First-principles data

Within PBE, fluorite-type PtSn2 (Fm-3m) is found to have a lowest optical-branch frequency at the BZ center (negative for an imaginary mode) of 121.2 cm^-1.

Within MACE-MPA-0 (machine-learned potential), Al3AsP3Sb (Pmm2) is found to have a lowest optical-branch frequency at the BZ center (negative for an imaginary mode) of 44.71 cm^-1.

Within PBEsol, KLiTe (P4/nmm) (-1.5% biaxial strain in the (001) plane) is found to have a lowest optical-branch frequency at the BZ center (negative for an imaginary mode) of 67.71 cm^-1, an ε_∞ (isotropic average) of 4.617, a directionally averaged long-wavelength refractive index of 2.149 and a signed birefringence (n_ε − n_ω) of -0.074.

tin germanide (SnGe) (C2/m) (+1.5% biaxial strain in the (010) plane) was studied in PBEsol, where its lowest optical-branch frequency at the BZ center (negative for an imaginary mode) equals 46.20 cm^-1.

Within PET-OMat-S (machine-learned potential), Ni4MgGe (P-6m2) is found to have a lowest optical-branch frequency at the BZ center (negative for an imaginary mode) of -83.76 cm^-1.

Within MACE-MPA-0 (machine-learned potential), As3La3SSr (P-6m2) is found to have a lowest optical-branch frequency at the BZ center (negative for an imaginary mode) of 48.07 cm^-1.

intermetallic RuNiAl2 (P4/mmm) (-1% biaxial strain in the (001) plane) was studied in PBEsol, where its lowest optical-branch frequency at the BZ center (negative for an imaginary mode) equals 172.0 cm^-1.

GaN2Sb (P3m1) was studied in PET-OMat-S (machine-learned potential), where its lowest optical-branch frequency at the BZ center (negative for an imaginary mode) equals 61.82 cm^-1.